formula & symmetry & theory & result \\
\hline
Tm2Pt & Pnma & r2SCAN & occupation n_5d per Tm atom 2.1; normalized first moment of the occupied Tm 5d projected density of states about E$_F$ -2.16 eV; occupation n_5d per Pt atom 8.9; normalized first moment of the occupied Pt 5d projected density of states about E$_F$ -3.77 eV \\
Cu2 Ge1 S1 Te3 Zn1 & Cm & r²SCAN+rVV10 & L* value 62; color coordinate a* -1; CIELAB b* -4; C* 4 \\